{"formula": "triclinic BiTe₂", "sg": "P1̄", "xc": "PET-OMat-S (machine-learned potential)", "remark": "doubtful: it includes the strain energy of another functional's geometry", "formation energy per atom [eV per atom]": -0.13}